DFT results

RPBE//r2SCAN+rVV10 run on clean Si(001)-2×1, strained by +3.0% in its plane, reaction AsH3(g) → AsH2* + H* (dissociative adsorption) at the two atoms of one dimer (bare Si and bare Si), 2.51 nm² cell (remark: r2SCAN+rVV10 missed its lab check on barriers) finished: activation barrier (from the adsorbed state) = 0.48 eV, transition-state energy (relative to the separated reactants) = 0.03 eV, reverse barrier = 1.99 eV